formula & space group & case & method & result \\
\hline
rhombohedral Hf$_{2}$CN & R$\bar{3}$m, No. 166 & neutral vacancy on the C sublattice, supercell of 32 atoms & DFT-r2SCAN & density of states within about 0.4 eV of the Fermi level 0.224 states/eV per atom \\
hexagonal Ba$_{5}$Al$_{5}$Pb & P$\bar{6}$m2, No. 187 & La at the Ba position (5-fold site), 1/15 substitution & DFT-PBE & density of states within about 0.4 eV of the Fermi level 0.458 states/eV per atom \\
trigonal Zr$_{2}$Pt$_{3}$S$_{3}$Se$_{7}$ & P3m1, No. 156 & As at the Se position (site 7 of 7), 14.3% As doping & r2SCAN+rVV10 & density of states within about 0.4 eV of the Fermi level 0.208 states/eV per atom \\
tetragonal FeCoNi & I4mm, No. 107 & Zn at the Ni position, 11.1% Zn doping & DFT-PBEsol & density of states within about 0.4 eV of the Fermi level 1.114 states/eV per atom; spin polarisation near the Fermi level -48.66 %; net spin moment of the cell 41.01 μB; largest spin moment on one atom 2.450 μB \\